Computed values

r2SCAN with HSE06 band edges predicts that Ni on Ge's site in BeGeAs2 [I-42d] has an emission bandwidth at 300 K for hole capture by a center of charge -2 of 0.20 eV.
DFT-r2SCAN gives the (101̄0) surface plane of strontium niobium oxide (Sr₄Nb₂O₉) [P6₃/m, #176] (2 Sr (out of Sr₂Nb₂) termination above 2 O, O, O, 2 Nb (out of Sr₂Nb₂) and 2 O, from the bulk band edges) an ionisation energy of 4.21 eV.
DFT-r2SCAN gives the (010) surface plane of Mg-Au-Al compound Mg₂Au₃Al [Cmmm, #65] (Mg termination above Au) an isotropic surface stress f (tensile positive) of 1.8 N/m.
r2SCAN with HSE06 band edges gives a B monovacancy (VB) in Ca₄LaO(BO₃)₃ [Cm, #8] (4b (0.31 0.2 0.76), allowed μ_i giving the lowest defect E_form) (remark: further charges may be stable) an E_form (E_F at midgap) of 1.41 eV.
r2SCAN with HSE06 band edges gives a F atom occupying a S lattice site (FS) in zinc beryllium sulfide (Zn₃BeS₄) [I4̄2m, #121] a transition level ε(−/+) measured from the VBM of 2.49 eV and a transition level ε(−/+) measured down from the CBM of 1.51 eV.
DFT-HSE06 predicts that the (100) surface plane of strontium gallium hydride (SrGaH₅) [Pnma, #62] (3 H termination above Ga, 2 H, Sr, Sr, 2 H, Ga, H, 2 H and 3 H, from the bulk band edges) has an EA of 1.94 eV.
DFT-HSE06 gives the (011) surface plane of lanthanum copper sulfide (LaCuS₂) [P2₁/c, #14] (Cu termination above S, from the bulk band edges) an ionisation energy of 5.31 eV.
r2SCAN+rVV10 with HSE06 band edges gives S on the W site (SW) in 3R-WS₂ a N_unpaired (q = 0) of 0.00, a N_unpaired (q = -1) of 1 and a N_unpaired (q = -2) of 0.00.
DFT-HSE06 gives the (010) surface plane of barium magnesium titanium oxide (BaMg₂Ti₂O₇) [Imm2, #44] (a half-occupied layer of BaO termination above TiO₂, from the bulk band edges) an EA of 1.45 eV.
r2SCAN with HSE06 band edges gives N on the Si site (NSi) in SrSi₇N₁₀ [Pc, #7] (position 2a, x/a = 0.65, y/b = 0.38, z/c = 0.28) (remark: further charges may be stable) a transition level ε(3−/2−) measured from the VBM of 3.76 eV and a transition level ε(3−/2−) measured down from the CBM of 1.56 eV.
r2SCAN+rVV10 with HSE06 band edges gives In on Al's site in CuAu-ordered InAlAs2 [P-4m2] (in the growth that favours it most) an E_form (E_F at midgap) of -0.01 eV.
DFT-r2SCAN predicts that an electron trapped by its own lattice distortion in terbium holmium sulfide (TbHo₃S₆) [P2₁/m, #11] (remark: no self-trapped carrier was found) has a trapping energy E_trap of 0.00 eV.
r2SCAN with HSE06 band edges gives Pr₂O₂Te [I4/mmm, #139] a p-type pinning level above the valence band edge of -0.24 eV.
r2SCAN with HSE06 band edges gives Se on As's site in Na3AsS3 [P213] (remark: further charges may be stable) a ZPL of the conduction-band-to-defect transition (initial charge state 0) of 1.59 eV, a relaxation energy for electron capture in charge state 0 of 0.89 eV, an average phonon energy ⟨ħω⟩ for electron trapping at a defect of charge 0 of 21 meV, a lower bound on the electron–phonon coupling strength (Huang–Rhys S) for electron capture at defect charge 0 of 42.0, a classical barrier for electron capture by multiphonon emission at a center of charge 0 of 0.14 eV and a PL peak position for radiative electron capture by the 0 charge state of 0.70 eV.
r2SCAN+U predicts that the (100) surface plane of Cr₂TeO₆ [P4₂/mnm, #136] (3 O termination above Cr₂Te, from the bulk band edges) has an EA of 5.54 eV.
r2SCAN with HSE06 band edges gives interstitial V in scheelite-type LuVO4 [I41/a] a N_unpaired (q = +5) of 0.00, a N_unpaired (q = +4) of 1, a N_unpaired (q = +3) of 2, a N_unpaired (q = +1) of 2, a N_unpaired (q = 0) of 3 and a N_unpaired (q = -1) of 2.